Calculated properties

r2SCAN+rVV10 run on clean Mo(110), Mo(CO)6 adsorbed on a full inhibitor layer of HCOOH (bound by HCOOH → CHO2* + ½ H2; 7.2 per nm²), less one molecule per cell,, 1.54 nm² of surface per supercell finished: d_min(O_molecule–Mo_surface) = 2.21 angstrom, precursor Mo height relative to the top of the undisturbed layer (highest heavy atom) = 2.7 angstrom, q_Bader of the adsorbed molecule = -0.18 e